Simulation summary

We ran r2SCAN on HfZr2TiPt4 in Pm, monoclinic and found that its D_calc is 13.48 g/cm³, its energy above the lowest-energy combination of other phases is 20 meV per atom, its cohesion energy is 6.78 eV per atom and its density of states at the Fermi level is 0.44 per eV per atom. We ran r2SCAN on CoAsS (cobalt sulfarsenide) in Pmn21, orthorhombic and found that its D_calc is 6.25 g/cm³, its energy above the lowest-energy combination of other phases is -65 meV per atom and its cohesion energy is 4.00 eV per atom. Measurements on CoAsS (cobaltite, Pca21) find a density of 6.33 g/cm³ (from specific gravity). We ran HSE06 on Zn4SiAs4 in P-43m, cubic and found that its D_calc is 5.22 g/cm³ and its energy above the lowest-energy combination of other phases is 197 meV per atom. We ran r2SCAN on W3MoAl4B4 in Pmm2, orthorhombic and found that its D_calc is 9.58 g/cm³, its energy above the lowest-energy combination of other phases is -1 meV per atom, its cohesion energy is 6.09 eV per atom and its density of states at the Fermi level is 0.19 per eV per atom. When langbeinite-type Cs2Ni2Mo3O12 is calculated with r²SCAN+U, the D_calc is 4.58 g/cm³ and the energy above the lowest-energy combination of other phases is -12 meV per atom. When ScHfNb2N4 in P-3m1, trigonal is calculated with r2SCAN, the D_calc is 8.80 g/cm³, the energy above the lowest-energy combination of other phases is 74 meV per atom, the cohesion energy is 6.98 eV per atom and the density of states at the Fermi level is 0.39 per eV per atom. We ran r2SCAN on Sr2Fe3Al9 in Cmcm, orthorhombic and found that its D_calc is 3.88 g/cm³, its energy above the lowest-energy combination of other phases is 135 meV per atom, its cohesion energy is 3.70 eV per atom and its density of states at the Fermi level is 0.48 per eV per atom. We ran r2SCAN on Cs2K2CuCdSnAs in Pmma, orthorhombic and found that its D_calc is 4.01 g/cm³, its energy above the lowest-energy combination of other phases is 44 meV per atom and its cohesion energy is 2.10 eV per atom. When SiTe (silicon monotelluride) in Cmc21, orthorhombic is calculated with r²SCAN+D4, the D_calc is 4.46 g/cm³ and the energy above the lowest-energy combination of other phases is 63 meV per atom. When alpha-niobium dioxide in I41/a, tetragonal is calculated with r²SCAN+rVV10, the D_calc is 5.91 g/cm³, the energy above the lowest-energy combination of other phases is -37 meV per atom and the cohesion energy is 6.97 eV per atom. As measured, it has a density of 5.9 g/cm³ (single crystal, 293 K) and a cohesive energy of 6.9272 eV per atom (tetragonal, 0 K). When MgCu4As2 in P42/mnm, tetragonal is calculated with PBEsol, the D_calc is 6.98 g/cm³, the energy above the lowest-energy combination of other phases is 37 meV per atom and the density of states at the Fermi level is 0.19 per eV per atom. We ran r2SCAN on Mg3Rh4Al in I41/amd, tetragonal and found that its D_calc is 7.44 g/cm³, its energy above the lowest-energy combination of other phases is -1 meV per atom, its cohesion energy is 4.49 eV per atom and its density of states at the Fermi level is 0.38 per eV per atom. When ZnO (zinc oxide) in F-43m, cubic is calculated with r2SCAN, the D_calc is 5.73 g/cm³, the energy above the lowest-energy combination of other phases is 9 meV per atom and the cohesion energy is 3.78 eV per atom. Experiment gives ZnO (P63mc) a density of 5.606 g/cm³ (bulk) and a cohesive energy of 173.8 kcal/mol. When BaAlGe in P63/mmc, hexagonal is calculated with r2SCAN, the D_calc is 4.62 g/cm³, the energy above the lowest-energy combination of other phases is -26 meV per atom, the cohesion energy is 3.75 eV per atom and the density of states at the Fermi level is 0.45 per eV per atom. When Sr3TiV2O9 in P-3m1 is calculated with r2SCAN, the D_calc is 5.35 g/cm³, the energy above the lowest-energy combination of other phases is 1 meV per atom, the cohesion energy is 6.17 eV per atom and the density of states at the Fermi level is 0.15 per eV per atom. When PbSnS2 in R3m, rhombohedral is calculated with r2SCAN, the D_calc is 6.25 g/cm³, the energy above the lowest-energy combination of other phases is 55 meV per atom and the cohesion energy is 3.52 eV per atom. Experiment gives PbSnS2 (teallite, Pnma) a density of 6.36 g/cm³. We ran r²SCAN+rVV10 on In3MoS2 in P-6m2, hexagonal and found that its D_calc is 6.30 g/cm³, its energy above the lowest-energy combination of other phases is 45 meV per atom, its cohesion energy is 3.80 eV per atom and its density of states at the Fermi level is 0.31 per eV per atom. When La4LuPb3Ge in C2/m, monoclinic is calculated with r2SCAN, the D_calc is 8.18 g/cm³, the cohesion energy is 4.42 eV per atom and the density of states at the Fermi level is 0.366 per eV per atom. We ran r2SCAN on Sr2Bi2ZnTi3O12 in P42cm, tetragonal and found that its D_calc is 6.20 g/cm³ and its cohesion energy is 5.57 eV per atom. We ran r2SCAN on LaBiS3 in P21/c, monoclinic and found that its D_calc is 5.35 g/cm³, its energy above the lowest-energy combination of other phases is 79 meV per atom and its cohesion energy is 4.42 eV per atom. We ran r²SCAN+U on Ni4TaNb3Sb4O24 in P2, monoclinic and found that its D_calc is 6.41 g/cm³ and its energy above the lowest-energy combination of other phases is 9 meV per atom. We ran r2SCAN on CsSnBi in Cmc21, orthorhombic and found that its D_calc is 5.78 g/cm³, its energy above the lowest-energy combination of other phases is 26 meV per atom and its cohesion energy is 2.43 eV per atom. We ran r2SCAN on Ti5C4H in C2/m and found that its D_calc is 4.71 g/cm³, its energy above the lowest-energy combination of other phases is 11 meV per atom, its cohesion energy is 6.57 eV per atom and its density of states at the Fermi level is 0.28 per eV per atom. When HgCdAsI in Pna21, orthorhombic is calculated with r²SCAN+rVV10, the D_calc is 6.34 g/cm³, the energy above the lowest-energy combination of other phases is 18 meV per atom and the cohesion energy is 1.95 eV per atom.